Simulation summary

According to rVV10, PdGe2TeS4Se (P1) (in the unit cell of PdPt2TeS4Se) has a lowest ω_opt(Γ) (< 0 if imaginary) of 79.87 cm⁻¹.